Sn₃As₂S₆ [P-3], (10-11) slab, 4.4 Å thick film by HSE → average distance from each atom to its closest neighbor 2.375 Å, slab thickness between the outermost nuclei 2.858 Å, shortest interatomic contact 2.258 Å